DFT results

| formula | space group | system | theory | remark | substitution energy [eV] |
|---|---|---|---|---|---|
| Rb2SrCaAs2 | P-4m2 | Si substituting for As, 1 in 8 | r2SCAN+D3(BJ) | doubtful: it includes the strain energy of another functional's geometry | 2.99 |
| VPd4Cu3 | Pmma | Mo substituting for V, 1 in 4 | SevenNet-l3i5 (machine-learned potential) | - | 0.81 |